First-principles data

Compound	Symmetry	System	Method	Remark	Result
In₅AlAs₆	#1	-	r²SCAN+D4	-	calculated largest spacing between adjacent energy levels near the Fermi level 0.419 eV; calculated electronic gap between occupied and empty levels 0.419 eV
PdNb₂S₆	-	neutral Va_S (site 2 of 3) in a sheet, pure-element reservoirs, 27-atom supercell	DFT-LDA	doubtful: it includes the strain energy of another functional's geometry	E_form 2.57 eV
In₃Ga₂P₃As₂	#8	-	DFT (PBE)	-	E_form -0.28 eV atom⁻¹
Ga₂SeS	#156	free-standing 2D crystal, 1L nanosheet	PBE+D3(BJ)	-	energy of cleavage 0.30 J m⁻²